DFT results

Ir2Ti6TaHf3 (R3m, No. 160) was studied in MACE-MPA-0 (machine-learned potential), where its Hill shear modulus equals 60.89 GPa, its Young's modulus (Voigt–Reuss–Hill average) equals 160.7 GPa, its highest Γ-point phonon frequency of the simulation cell equals 235.0 cm^-1, its Ta2Ti3Ir–Hf2Ti3Ir mixing energy (R-3m endmembers as reference) equals -3.187 meV atom⁻¹, its VRH Poisson's ratio equals 0.319 and its longitudinal wave velocity of the polycrystalline aggregate equals 4.606 km/s.

Within MACE-MPA-0 (machine-learned potential), TlLi2AsO4 (I-42m, No. 121) is found to have a Hill shear modulus of 14.22 GPa, a Young's modulus (Voigt–Reuss–Hill average) of 39.17 GPa, an elastic stiffness constant C11 of 83.31 GPa, an elastic stiffness constant C12 of 55.75 GPa, an elastic stiffness constant C13 of 36.36 GPa and an elastic stiffness constant C33 of 67.16 GPa.

BiAlF6 (R-3) was studied in DFT (PBEsol), where its Hill shear modulus equals 21.79 GPa, its Young's modulus (Voigt–Reuss–Hill average) equals 42.55 GPa, its elastic stiffness constant C11 equals 37.99 GPa, its elastic stiffness constant C12 equals -17.13 GPa and its elastic stiffness constant C13 equals 12.57 GPa.

Within PET-MAD-S 1.6 (machine-learned potential), Sc2SSe2 (C2/m, No. 12) is found to have a Hill shear modulus of 39.13 GPa, a Young's modulus (Voigt–Reuss–Hill average) of 93.80 GPa, a VRH Poisson's ratio of 0.199, a longitudinal wave velocity of the polycrystalline aggregate of 5.091 km/s, a transverse sound velocity v_t of the polycrystalline aggregate of 3.122 km/s and a Debye temperature (elastic) of 359.9 K.

Nb2HfSc3P6 (C2/m, No. 12) was studied in PET-OMAD-S (machine-learned potential), where its Hill shear modulus equals 67.48 GPa, its Young's modulus (Voigt–Reuss–Hill average) equals 172.3 GPa, its VRH Poisson's ratio equals 0.276, its longitudinal wave velocity of the polycrystalline aggregate equals 6.264 km/s, its transverse sound velocity v_t of the polycrystalline aggregate equals 3.482 km/s and its Debye temperature (elastic) equals 448.8 K.

Within PET-OMat-S (machine-learned potential), Al3CuAs2Se2 (P-4m2, No. 115) is found to have a Hill shear modulus of 34.04 GPa, a Young's modulus (Voigt–Reuss–Hill average) of 87.01 GPa, an elastic stiffness constant C11 of 120.1 GPa, an elastic stiffness constant C12 of 27.60 GPa, an elastic stiffness constant C13 of 49.67 GPa and an elastic stiffness constant C33 of 93.55 GPa.

Within DFT (PBEsol), CoPd2Cs2S4 (Fmmm, No. 69) is found to have a Hill shear modulus of 8.27 GPa, a Young's modulus (Voigt–Reuss–Hill average) of 22.28 GPa, a largest single-site spin moment (m_max) of 0.934 μB, a VRH Poisson's ratio of 0.347, a longitudinal wave velocity of the polycrystalline aggregate of 2.696 km/s and a transverse sound velocity v_t of the polycrystalline aggregate of 1.303 km/s.

Within DFT (PBEsol), Ga2La6NO (Fm-3m, No. 225) is found to have a Hill shear modulus of 41.77 GPa, a Young's modulus (Voigt–Reuss–Hill average) of 105.5 GPa, an elastic stiffness constant C11 of 148.2 GPa, an elastic stiffness constant C12 of 37.23 GPa, an elastic stiffness constant C44 of 34.50 GPa and a VRH Poisson's ratio of 0.263.